At the r2SCAN level, PrCoC₂ (space group Cc, no. 9) shows an electrons per atom (filled shells, Pr 5d) of 2.0, a band centre from the Fermi level (filled shells, Pr 5d) of -3.56 eV, an electrons per atom (filled shells, Co 3d) of 7.8, a band centre from the Fermi level (filled shells, Co 3d) of -1.69 eV, an electrons per atom (filled shells, C 2p) of 3.2 and a band centre from the Fermi level (filled shells, C 2p) of -5.00 eV.

At the r2SCAN shifted to the HSE06 gap level, rhombohedral O$_{12}$PbRb$_2$U$_3$ (space group R-3m) shows a refractive index at long wavelengths of 2.03, an electronic permittivity of 4.12, a refractive index at 589 nm of 2.13, a birefringence at long wavelengths of 0.067, a birefringence at 589 nm of 0.081 and a Abbe number of 13.

According to r2SCAN, rhombohedral CsKO$_8$Re$_2$ (space group R-3m) has a calculated least direct gap with spin-orbit coupling of 4.91 eV.

According to r2SCAN+rVV10, Ba2Au5Bi3 (space group Ibam) has a resistivity times mean free path along worst axis of 76.0 ×10⁻¹⁶ Ω m².